DFT results

According to r²SCAN+rVV10, Sc3Bi in Pm-3m has an enthalpy of formation of -0.43 eV/atom.
According to r²SCAN+rVV10 with HSE06 band edges, P63/mmc K3Sb(10-10) on P63/m Ba4Ta2O9(0001), fit 2 has a valence band offset ΔEv (positive if lower in Ba4Ta2O9) of 2.09 eV and a conduction band offset ΔEc (positive if lower in Ba4Ta2O9) of -2.64 eV.